r²SCAN gives Sn<sub>4</sub>Ba<sub>3</sub>Ge<sub>2</sub> (space group P3m1, trigonal) a total magnetic moment per atom of 0.0 μB/atom.